Simulation summary

| Compound | Symmetry | Functional | Maximum magnetic moment on an individual atom [μ_B] | Magnetization [T] | Lowest energy among non-FM spin configurations, referenced to FM [meV per magnetic atom] |
|---|---|---|---|---|---|
| cubic BaUO3 | Pm-3m, No. 221 | r²SCAN | 1.62 | 0.26 | 7 |
| monoclinic Mn3Ti3O8 | P2/c, No. 13 | r²SCAN+U | 4.19 | 0.21 | -34 |